Computed values

DFT-PBEsol gives N at the Σ19 (116) symmetric tilt grain boundary about [1-10] in bcc Mo (one solute per 0.61 nm² of boundary area) (remark: only its sign in r2SCAN was checked against measurements) a Rice-Wang change in the work of separation per solute atom (negative if embrittling) (solute left where the cleavage finds it) of -0.38 eV. RPBE predicts that C at the Σ9 (114)[1-10] symmetric tilt grain boundary in fcc Cu (one solute atom per 1.08 nm²) (remark: only its sign in r2SCAN was checked against measurements; the fracture surfaces are metastable) has a Rice-Wang change in the work of separation per solute atom (negative if embrittling) (solute at its most stable site on either fracture surface) of -0.50 eV.